{"compound": "stack of 6 WSe₂ monolayers in AbA BcB CaC BcB AbA BcB order", "system": "site letters run upward through the stack, cations lowercase and anions uppercase", "method": "optB86b-vdW", "remark": "not checked against measurements", "V_2 − V_1 (mean electrostatic potential at each layer's atoms, layers numbered from the bottom) [mV]": -40.9, "V_3 − V_2 (mean electrostatic potential at each layer's atoms, layers numbered from the bottom) [mV]": -48.8, "V_4 − V_3 (mean electrostatic potential at each layer's atoms, layers numbered from the bottom) [mV]": 48.8, "V_5 − V_4 (mean electrostatic potential at each layer's atoms, layers numbered from the bottom) [mV]": 49.4, "V_6 − V_5 (mean electrostatic potential at each layer's atoms, layers numbered from the bottom) [mV]": -57.2}
{"compound": "4-layer GaSe slab in the AbbA/BccB/CbbC/BccB stacking order", "system": "site letters run upward through the stack, cations lowercase and anions uppercase", "method": "rev-vdW-DF2", "remark": "not checked against measurements", "V_2 − V_1 (mean electrostatic potential at each layer's atoms, layers numbered from the bottom) [mV]": -13.8, "V_3 − V_2 (mean electrostatic potential at each layer's atoms, layers numbered from the bottom) [mV]": -0.3, "V_4 − V_3 (mean electrostatic potential at each layer's atoms, layers numbered from the bottom) [mV]": -11.4}